First-principles data

compound	symmetry	system	functional	result
trigonal In<sub>2</sub>Ga<sub>3</sub>AlN<sub>6</sub>	No. 156	substitutional P impurity at the N site (site 6 of 6), 1/24 substitution	DFT (r2SCAN)	lattice parameter a 3.312 Å; lattice parameter c 16.30 Å; mean distance between the dopant and its 4 nearest neighbours 2.213 Å; per-atom volume change ΔV/V<sub>0</sub> 2.713 %
gallium(II) telluride	-	freestanding sheet	PW91	ionization energy 5.36 eV
Al3NPAs	P3m1	(11-20) surface, 5.5 Å film	DFT (PBE)	ionization energy 5.31 eV
monoclinic ordered W<sub>0.75</sub>Mo<sub>0.25</sub>	No. 11	(0 1 0)-oriented surface, 6.7-Å-thick slab	DFT (PBEsol)	mean density of states in a window of roughly ±0.2 eV centred on E<sub>F</sub> 0.870 states/eV per atom